Computed values

[DFT-PBEsol] wurtzite AlSb, (0001) plane strained biaxially by +1.5%, remaining dimensions unchanged: energy relative to the unstrained cell = 5.210 meV/atom, mean in-plane stress, positive in tension = 1.868 GPa
[DFT-r2SCAN] Mg2ZnAs2 [P3m1], -2.25% (0001) biaxial strain: energy relative to the unstrained cell = 10.40 meV/atom, mean in-plane stress, positive in tension = -3.822 GPa
[mBEEF] ordered Ga0.75Al0.25P0.25As0.75 [P3m1], +2% (0001) biaxial strain: energy relative to the unstrained cell = 11.71 meV/atom, mean in-plane stress, positive in tension = 4.039 GPa
[PET-OMAD-S (machine-learned potential)] LiAg3I4 [I-42m], +2% (001) biaxial strain: energy relative to the unstrained cell = 1.181 meV/atom, mean in-plane stress, positive in tension = 0.283 GPa
[DFT-r2SCAN] ordered In0.4Al0.6As0.6P0.4 [R3m], -1% (0001) biaxial strain: energy relative to the unstrained cell = 2.439 meV/atom, mean in-plane stress, positive in tension = -1.651 GPa
[DFT-r2SCAN] Sr2CN2F2 [P-3m1], +1% [1-100] uniaxial strain, lateral dimensions fixed: energy relative to the unstrained cell = 0.517 meV/atom, uniaxial stress, positive in tension = 0.974 GPa
[DFT (LDA)] ordered MgS0.6Se0.4 [Cm], -2.4% (001) biaxial strain: energy relative to the unstrained cell = 5.458 meV/atom, mean in-plane stress, positive in tension = -1.564 GPa
[rVV10] ordered AuTlI1.5Br2.5 [P1], +3% (001) biaxial strain: energy relative to the unstrained cell = 4.068 meV/atom, mean in-plane stress, positive in tension = 0.556 GPa
[rSCAN] Sr2CaO3 [P-3m1], -1% (0001) biaxial strain: energy relative to the unstrained cell = 2.147 meV/atom, mean in-plane stress, positive in tension = -2.055 GPa
[PET-OMat-S (machine-learned potential)] PtS [P42/mmc], -2.4% biaxial strain in the (110) plane: energy relative to the unstrained cell = 8.954 meV/atom, mean in-plane stress, positive in tension = -3.107 GPa
[r²SCAN+SOC] hexagonal La2O3 [P-3m1], +1.5% axial strain in the [1-100] direction: energy relative to the unstrained cell = 0.970 meV/atom, uniaxial stress, positive in tension = 1.248 GPa
[PET-OMAD-S (machine-learned potential)] ordered AlAs0.75Sb0.25 [Pmm2], +0.5% (001) biaxial strain: energy relative to the unstrained cell = 0.343 meV/atom, mean in-plane stress, positive in tension = 0.451 GPa
[PET-OMat-S (machine-learned potential)] B3 BeS, -0.5% (111) biaxial strain: energy relative to the unstrained cell = 0.505 meV/atom, mean in-plane stress, positive in tension = -1.132 GPa
[DFT-r2SCAN] ordered Sn0.5Ge0.5S0.25Te0.75 [R3m], (0001) plane strained biaxially by +3%, remaining dimensions unchanged: energy relative to the unstrained cell = 15.58 meV/atom, mean in-plane stress, positive in tension = 2.720 GPa
[PBEsol+D3(BJ)] GeC [R-3m], -1.5% (0001) biaxial strain: energy relative to the unstrained cell = 9.119 meV/atom, mean in-plane stress, positive in tension = -7.590 GPa
[GFN1-xTB (tight binding)] PbSe2 [I4/mcm], +0.75% biaxial strain in the (001) plane: energy relative to the unstrained cell = 1.134 meV/atom, mean in-plane stress, positive in tension = 1.050 GPa